Calculated properties

Ba2CuS3 (barium copper sulfide) (P-6, #174)
functional: PW91
average DOS within approximately ±0.2 eV of the Fermi level: 0.725 states/eV per atom
spin polarization near the Fermi level: -30.01 %
maximum atom-resolved spin moment: 0.276 Bohr magnetons

SrHg2PAs (P4mm, #99)
functional: PBEsol
remark: doubtful
average DOS within approximately ±0.2 eV of the Fermi level: 0.093 states/eV per atom

Pb2NbSnO6 (lead niobium tin oxide) (P4/mmm, #123)
functional: r2SCAN
average DOS within approximately ±0.2 eV of the Fermi level: 0.378 states/eV per atom

PbSiCSn (R3m, #160), same cell size and shape as GeSiCSn
functional: r2SCAN+rVV10
average DOS within approximately ±0.2 eV of the Fermi level: 0.306 states/eV per atom

CsCl-type YRh, external pressure of 2 GPa
functional: revPBE
remark: doubtful
average DOS within approximately ±0.2 eV of the Fermi level: 0.535 states/eV per atom
Fermi-surface average of v_F: 4.889 10⁵ m/s

Pb2GaBiO6 (lead gallium bismuth oxide) (P4/mmm, #123)
functional: LAK
remark: doubtful
average DOS within approximately ±0.2 eV of the Fermi level: 0.042 states/eV per atom

FeCoSi4 (iron cobalt silicide) (R-3m, #166), biaxially strained by -2.4% in the (0001) plane
functional: PBEsol
average DOS within approximately ±0.2 eV of the Fermi level: 0.586 states/eV per atom
average in-plane stress (σ_xx + σ_yy)/2 (tensile > 0): -5.704 GPa

TiMoN (titanium molybdenum nitride) (R3m, #160), same cell size and shape as TiMoC
functional: PBEsol
average DOS within approximately ±0.2 eV of the Fermi level: 0.580 states/eV per atom
Fermi-surface average of v_F: 3.407 10⁵ m/s

W3Ta3PtAg intermetallic (Pmmm, #47), biaxially strained by -1.5% in the (001) plane
functional: r2SCAN
average DOS within approximately ±0.2 eV of the Fermi level: 0.754 states/eV per atom
ΔE vs. the undeformed cell: 8.737 meV per atom
average in-plane stress (σ_xx + σ_yy)/2 (tensile > 0): -5.821 GPa

NaBi intermetallic (P4/mmm, #123)
functional: PBE
average DOS within approximately ±0.2 eV of the Fermi level: 0.349 states/eV per atom
Fermi-surface average of v_F: 11.26 10⁵ m/s

DyPtBi intermetallic (F-43m, #216)
functional: PBE
average DOS within approximately ±0.2 eV of the Fermi level: 5.219 states/eV per atom
Fermi-surface average of v_F: 0.290 10⁵ m/s
spin polarization near the Fermi level: -96.95 %
maximum atom-resolved spin moment: 4.794 Bohr magnetons

hcp Ag, starting from hexagonal close packing
functional: PBE
average DOS within approximately ±0.2 eV of the Fermi level: 0.283 states/eV per atom
Fermi-surface average of v_F: 13.52 10⁵ m/s
G_VRH: 28.17 GPa
Hill-averaged Young's modulus: 76.60 GPa
E − E_fcc: 4.25 meV per atom
ν (Hill average): 0.360
experiment: Ag (Fm-3m): shear modulus 27 GPa (approximate), Young's modulus 82.7 GPa (293 K, isotropic aggregate), Poisson's ratio 0.36 (polycrystalline average)

PbZn2Ge2 (I4/mmm)
functional: r2SCAN
average DOS within approximately ±0.2 eV of the Fermi level: 0.264 states/eV per atom

WV3Si2Ge2 (Pm, #6)
functional: optB88-vdW
average DOS within approximately ±0.2 eV of the Fermi level: 0.659 states/eV per atom

MoW2N3 (molybdenum tungsten nitride) (I4/mmm, #139), external pressure of 4 GPa
functional: PBE
average DOS within approximately ±0.2 eV of the Fermi level: 0.308 states/eV per atom

HfPtCl6 (P312), at 3 GPa
functional: r2SCAN
average DOS within approximately ±0.2 eV of the Fermi level: 0.819 states/eV per atom

CuAl2B6 (copper aluminum boride) (C2/m, #12), biaxially strained by -3.6% in the (001) plane
functional: optB88-vdW
average DOS within approximately ±0.2 eV of the Fermi level: 0.165 states/eV per atom

gamma-MoC, same cell size and shape as MoN
functional: PBEsol
average DOS within approximately ±0.2 eV of the Fermi level: 0.206 states/eV per atom
Fermi-surface average of v_F: 5.636 10⁵ m/s

NbSSe (P-3m1, #164)
functional: GFN1-xTB (tight binding)
average DOS within approximately ±0.2 eV of the Fermi level: 1.521 states/eV per atom

Ir3Ag (Cmmm), on the lattice of Pt3Ag
functional: PBE
average DOS within approximately ±0.2 eV of the Fermi level: 1.631 states/eV per atom
Fermi-surface average of v_F: 3.095 10⁵ m/s

ScNb3 intermetallic (P2/m, #10), -3% [100] uniaxial strain, lateral dimensions fixed
functional: PBEsol
average DOS within approximately ±0.2 eV of the Fermi level: 1.265 states/eV per atom
uniaxial tensile stress (negative in compression): -5.392 GPa

AlCu intermetallic (Pm-3m, #221)
functional: PBE
average DOS within approximately ±0.2 eV of the Fermi level: 0.347 states/eV per atom
Fermi-surface average of v_F: 9.033 10⁵ m/s

CoMoSi4 (cobalt molybdenum silicide) (Cmmm, #65)
functional: WC
average DOS within approximately ±0.2 eV of the Fermi level: 0.605 states/eV per atom
spin polarization near the Fermi level: 1.19 %
maximum atom-resolved spin moment: 0.611 Bohr magnetons

ReSSe (P-3m1), +2% biaxial strain in the (0001) plane, other dimensions held
functional: PBE+D3(BJ)
average DOS within approximately ±0.2 eV of the Fermi level: 0.714 states/eV per atom
average in-plane stress (σ_xx + σ_yy)/2 (tensile > 0): 2.243 GPa